Calculations on one Ne atom in glassy Si3N4 (at rest in the lowest-energy site of one cell, centered 2.43 Å from the nearest atom of the pristine glass, shortest contact Ne–N 2.50 Å) with r2SCAN+rVV10 (remark: a learned potential made the glass) yield a Bader charge of Ne of -0.05 e, a largest displacement of an atom of the glass of 0.08 Å and a strain energy of the glass of 0.04 eV.

Calculations on one Ne atom in amorphous AlN (at one cell's lowest site, centred 2.26 Å from the nearest atom of the undisturbed glass, closest contact Ne to N 2.39 Å, at rest) with r2SCAN+rVV10 (remark: a learned potential made the glass) yield a Bader charge of Ne of -0.09 e, a largest displacement of an atom of the glass of 0.14 Å and a strain energy of the glass of 0.12 eV.

With r2SCAN+rVV10, we obtain for one Ne atom in OSG network (SiCOH) of composition Si30C10O55H30 with a third as many CH3 groups as silicon atoms (transition structure at the bottleneck site of one cell, centred 2.15 Å from the nearest atom of the original gas-free glass, encircled by 9 Si and 9 O ring atoms, nearest contact neon to hydrogen at 2.27 Å) (remark: the glass is a bond-switching model) a Bader charge of Ne of -0.03 e, a largest displacement of an atom of the glass of 0.14 Å and a strain energy of the glass of 0.02 eV.

Calculations on one Ne atom in densified a-SiO2 (at rest in the lowest-energy site of one cell, centered 2.8 Å from the nearest atom of the pristine glass, shortest contact Ne–O 2.83 Å) with r2SCAN+rVV10 (remark: the glass is a bond-switching model) yield a Bader charge of Ne of -0.02 e, a largest displacement of an atom of the glass of 0.04 Å and a strain energy of the glass of 0.00 eV.

Calculations on one Ne atom in a-C:H (36 at.% H, C96H54) (at rest in the lowest-energy site of one cell, centered 2.42 Å from the nearest atom of the pristine glass, shortest contact Ne–H 2.48 Å) with r2SCAN+rVV10 (remark: the glass is a bond-switching model) yield a Bader charge of Ne of -0.03 e, a largest displacement of an atom of the glass of 0.06 Å and a strain energy of the glass of 0.00 eV.

With r2SCAN+rVV10, we obtain for one Ne atom in B/P co-doped amorphous silica (3 B and 2 P per 14 Si, Si28B6P4O75 supercell) (at the limiting constriction of one cell, ringed by 7 Si, 1 B, 3 P and 11 O atoms, centre 2.42 Å from the nearest atom of the unperturbed matrix, nearest contact Ne–O at 2.53 Å, in the transition state) (remark: the glass is a bond-switching model) a Bader charge of Ne of -0.02 e, a largest displacement of an atom of the glass of 0.29 Å and a strain energy of the glass of 0.07 eV.

Calculations on one Ne atom in glassy ZrO2 (at rest in the lowest-energy site of one cell, centered 2.37 Å from the nearest atom of the pristine glass, shortest contact Ne–O 2.44 Å) with r2SCAN+rVV10 (remark: a learned potential made the glass) yield a Bader charge of Ne of -0.05 e, a largest displacement of an atom of the glass of 0.14 Å and a strain energy of the glass of 0.06 eV.

With r2SCAN+rVV10, we obtain for one Ne atom in a-Si:H with 10 at.% H (H12Si108 model) (at one cell's bottleneck, in a ring of 8 Si atoms, centred 2.29 Å from the nearest atom of the undisturbed glass, closest contact Ne to Si 2.47 Å, at the transition state) (remark: a learned potential made the glass) a Bader charge of Ne of -0.11 e, a largest displacement of an atom of the glass of 0.20 Å and a strain energy of the glass of 0.42 eV.

With r2SCAN+rVV10, we obtain for one Ne atom in glassy HfSiO4 (transition state, bottleneck of one cell, ring atoms: 2 Hf, 4 Si and 6 O, center to nearest atom of unperturbed glass: 1.85 Å, shortest contact: 2.29 Å for Ne–O) (remark: a learned potential made the glass) a Bader charge of Ne of -0.04 e, a largest displacement of an atom of the glass of 0.45 Å and a strain energy of the glass of 0.35 eV.

With r2SCAN+rVV10, we obtain for one Ne atom in amorphous SiBCN with 8% H (modelled as Si28B24N54C8H10) (at one cell's lowest site, centred 3.16 Å from the nearest atom of the undisturbed glass, closest contact Ne to H 3.17 Å, at rest) (remark: the glass is a bond-switching model) a Bader charge of Ne of -0.02 e, a largest displacement of an atom of the glass of 0.01 Å and a strain energy of the glass of 0.00 eV.

With r2SCAN+rVV10, we obtain for one Ne atom in hydrogenated a-SiCN containing 39 atom % H (Si36N22C28H54 supercell) (at the limiting constriction of one cell, ringed by 12 Si, 5 C and 7 N atoms, centre 1.75 Å from the nearest atom of the unperturbed matrix, nearest contact Ne–H at 2.01 Å, in the transition state) (remark: the glass is a bond-switching model) a Bader charge of Ne of -0.04 e, a largest displacement of an atom of the glass of 0.26 Å and a strain energy of the glass of 0.21 eV.

Calculations on one Ne atom in glassy TiO2 (transition state with closest guest–host pair Ne···O at 2.18 Å, in one cell's bottleneck, bounded by a ring of 5 Ti plus 5 O and centred 1.79 Å from the nearest atom of the glass without the guest) with r2SCAN+rVV10 (remark: a learned potential made the glass) yield a Bader charge of Ne of -0.06 e, a largest displacement of an atom of the glass of 0.54 Å and a strain energy of the glass of 0.76 eV.

Calculations on one Ne atom in carbon-doped oxide (SiCOH) with two CH3 for every three Si (amorphous Si27C18O45H54 model) (at rest in the lowest-energy site of one cell, centered 2.87 Å from the nearest atom of the pristine glass, shortest contact Ne–H 2.90 Å) with r2SCAN+rVV10 (remark: the glass is a bond-switching model) yield a Bader charge of Ne of -0.01 e, a largest displacement of an atom of the glass of 0.13 Å and a strain energy of the glass of 0.00 eV.

With r2SCAN+rVV10, we obtain for one Ne atom in hydrogenated a-SiCN containing 21 atom % H (Si46N32C26H28 supercell) (at rest in the lowest-energy site of one cell, centered 2.6 Å from the nearest atom of the pristine glass, shortest contact Ne–H 2.61 Å) (remark: the glass is a bond-switching model) a Bader charge of Ne of -0.02 e, a largest displacement of an atom of the glass of 0.02 Å and a strain energy of the glass of 0.00 eV.

Calculations on one Ne atom in glassy Si2N2O (transition state, bottleneck of one cell, ring atoms: 5 Si, 4 N and 1 O, center to nearest atom of unperturbed glass: 1.85 Å, shortest contact: 2.19 Å for Ne–O) with r2SCAN+rVV10 (remark: a learned potential made the glass) yield a Bader charge of Ne of -0.07 e, a largest displacement of an atom of the glass of 0.37 Å and a strain energy of the glass of 0.67 eV.